{"compound": "inward O diffusion at stepped Ir(211)", "system": "weakest-bound atom of a 5.5 atoms/nm² O adlayer (4 per supercell), from its preferred adsorption site to its preferred subsurface site in the top 2.15 Å, others still adsorbed", "method": "rev-vdW-DF2 + harmonic transition-state theory", "remark": "not checked against measurements; the highest saddle may be that of a move along the surface; rough, as the saddle is mainly a motion of other atoms; the saddle leads to a state with a displaced host atom", "common logarithm of the first-order rate constant (s⁻¹) at 200 °C": -10.1, "common logarithm of the first-order rate constant (s⁻¹) at 300 °C": -6.1, "common logarithm of the first-order rate constant (s⁻¹) at 400 °C": -3.3}
{"compound": "migration of atomic fluorine out toward the Al-terminated (001) face of θ-phase CuAl₂", "system": "4 F* per cell, areal density 5.5 nm⁻², weakest-binding F emerging from its minimum-energy site ≤ 2.15 Å deep to its minimum-energy surface site, other F* staying adsorbed", "method": "RPBE + harmonic transition-state theory on rescaled rev-vdW-DF2 geometries and vibrations", "remark": "not checked against measurements; the saddle leads to a state with another adatom moved", "common logarithm of the first-order rate constant (s⁻¹) at 200 °C": 8.7, "common logarithm of the first-order rate constant (s⁻¹) at 300 °C": 9.5, "common logarithm of the first-order rate constant (s⁻¹) at 400 °C": 10.0}
{"compound": "a-CaMgSi₂O₆", "system": "reaction Mg-O + NH3 → Mg-NH2 + H-O of one molecule with one Mg-O bond, one 1.96 Å bond picked as representative, attacked Mg with 4 O and leaving O with 1 Si + 1 Mg + 1 Ca at 104°/127° to the bond", "method": "transition-state theory on r²SCAN+rVV10", "remark": "not checked against measurements; a learned potential made the glass; other bonds change too; may be several orders of magnitude too high; the search is unsure in glasses with a metal; includes the molecule's move from another atom, where it may react more easily; the attacked bond doesn't fully break; no tunnelling or back reaction", "common logarithm of the rate constant in s⁻¹ at T = 25 °C, given a molecule neighboring the bond": -14.6}
{"compound": "bulkward diffusion of H at δ-Ni₂Si(100) (Ni termination)", "system": "axes b < a < c, the most weakly bound atom of an adsorbed layer of 9.6 H atoms/nm² (5 per cell), with the others left on the surface, from its most stable site on the surface to that up to 2.15 Å deep, no tunneling", "method": "RPBE + harmonic transition-state theory on rescaled rev-vdW-DF2 geometries and vibrations", "remark": "not checked against measurements; metastable, as a structure with two adatoms bonded lies lower", "common logarithm of the first-order rate constant (s⁻¹) at 200 °C": 0.5, "common logarithm of the first-order rate constant (s⁻¹) at 300 °C": 2.7, "common logarithm of the first-order rate constant (s⁻¹) at 400 °C": 4.3}
{"compound": "a-SrTiO₃", "system": "reaction Sr-O + H2 → Sr-H + H-O of one molecule with one Sr-O bond, for cleavage of one typical Sr–O bond of length 2.36 Å, Sr center bound to 8 O, departing O bound to 1 Ti and 3 Sr, angles at O of 102°, 110° and 118° to the bond", "method": "transition-state theory on r²SCAN+rVV10", "remark": "not checked against measurements; a learned potential made the glass; other bonds change too; the search is unsure in glasses with a metal; reducing the cations instead may be far more favourable; includes the molecule's move from another atom, where it may react more easily; the attacked bond doesn't fully break; no tunnelling or back reaction", "common logarithm of the rate constant in s⁻¹ at T = 400 °C, given a molecule neighboring the bond": -0.4, "common logarithm of the rate constant in s⁻¹ at T = 900 °C, given a molecule neighboring the bond": 4.8}
{"compound": "outward transport of hydrogen atoms at the ScSi (010) facet terminated by scandium", "system": "axes c < a < b, the most weakly bound atom of an adsorbed layer of 10.3 H atoms/nm² (6 per cell), with the others left on the surface, from its most stable site up to 2.15 Å deep to that on the surface, no tunneling", "method": "rev-vdW-DF2 + harmonic transition-state theory", "remark": "not checked against measurements", "common logarithm of the first-order rate constant (s⁻¹) at 200 °C": 8.4, "common logarithm of the first-order rate constant (s⁻¹) at 300 °C": 9.2, "common logarithm of the first-order rate constant (s⁻¹) at 400 °C": 9.8}
{"compound": "F out-diffusion at the Mo(100) surface", "system": "8 F* per cell, areal density 10.1 nm⁻², weakest-binding F emerging from its minimum-energy site ≤ 2.15 Å deep to its minimum-energy surface site, other F* staying adsorbed", "method": "BEEF-vdW + harmonic transition-state theory on rescaled rev-vdW-DF2 geometries and vibrations", "remark": "not checked against measurements; a lower route may have been missed; the saddle leads to a state with another adatom moved; almost no barrier, so only a formal rate", "common logarithm of the first-order rate constant (s⁻¹) at 200 °C": 12.9, "common logarithm of the first-order rate constant (s⁻¹) at 300 °C": 12.9, "common logarithm of the first-order rate constant (s⁻¹) at 400 °C": 12.9}
{"compound": "a-MgSiO₃", "system": "reaction Mg-O + H2 → Mg-H + H-O of one molecule with one Mg-O bond, at one representative 2.21 Å Mg–O bond, attacked Mg coordinated by 5 O, leaving O by 2 Si and 1 Mg at 90° and 120° to that bond", "method": "transition-state theory on r²SCAN+rVV10", "remark": "not checked against measurements; a learned potential made the glass; other bonds change too; may be several orders of magnitude too high; the search is unsure in glasses with a metal; the highest of 2 saddles; no tunnelling or back reaction", "common logarithm of the rate constant in s⁻¹ at T = 25 °C, given a molecule neighboring the bond": -34.2, "log10 per-bond rate (s⁻¹, equilibrated with 1 bar of gas, 25 °C)": -38.9}